With DFT (r2SCAN), we obtain for Ca₃Ni₈Ag (space group R3̄m) (species: H2 O2) a −ΔE_rxn for H₂ uptake of 1.60 eV per molecule, a first-step H₂ uptake by mass of 0.09 %, a −ΔE_rxn for O₂ uptake of 11.98 eV per molecule and a first-step O₂ uptake by mass of 1.4 %.
Calculations on Pr₂ScPt₂ (space group R3̄) (species: H2 O2) with DFT (r2SCAN) yield a −ΔE_rxn for H₂ uptake of 2.01 eV per molecule, a first-step H₂ uptake by mass of 0.19 %, a −ΔE_rxn for O₂ uptake of 12.37 eV per molecule and a first-step O₂ uptake by mass of 0.6 %.